- wurtzite AlN with In on 16.7% of the cation sites and La on 16.7% of the cation sites, stress-free, one quasi-random Al32In8La8N48 cell: hybrid DFT (HSE06) ε11^S (static, ⊥ c) 11.54, κ33 (static, fixed strain) 13.40
- hexagonal wurtzite AlN with 2.08% anion-site As doping, σ = 0, Al48N47As supercell: r2SCAN+rVV10 ε11^S (static, ⊥ c) 7.96, κ33 (static, fixed strain) 9.53
- hexagonal wurtzite GaN with 4.17% anion-site As doping, σ = 0, Ga48N46As2 supercell: r2SCAN+rVV10 (remark: not checked against measurements) ε11^S (static, ⊥ c) 10.01, κ33 (static, fixed strain) 11.36
- wz-ZnO with a cation-site Ca concentration of 25%, (0001) thin film under +2% biaxial strain, one quasirandom Zn36Ca12O48 supercell: DFT (LDA) (remark: not checked against measurements) ε11^S (static, ⊥ c) 8.95, κ33 (static, fixed strain) 11.43
- hexagonal wurtzite Al0.67Sc0.33N with 8.33% anion-site As doping, cell and ions relaxed to zero stress, single Al32Sc16N44As4 SQS cell: hybrid DFT (HSE06) ε11^S (static, ⊥ c) 10.57, κ33 (static, fixed strain) 13.64
- wurtzite ZnO co-doped with Li (8.33% of cation sites) and Y (8.33% of cation sites), cell and ions relaxed to zero stress, single Zn40Li4Y4O48 SQS cell: DFT (LDA) (remark: not checked against measurements) ε11^S (static, ⊥ c) 9.51, κ33 (static, fixed strain) 11.83